r²SCAN predicts that Al2SiTe (Pna21) has a G of 32 GPa and an E-modulus of 81 GPa.
r²SCAN predicts that the (101) face of IrO2 (No. 136) has a workfunction of 5.3 eV.
r²SCAN predicts that DyMnSi (No. 62) has a density of 7.17 g cm⁻³ and a density of states at the Fermi level of 0.73 per eV per atom.
r²SCAN gives TiS2 (No. 164) (no spin) a heat of formation of -1.5 eV/atom. In the lab, TiS2 (hexagonal, P-3m1) shows a formation enthalpy of -407.1 kJ/mol (298 K).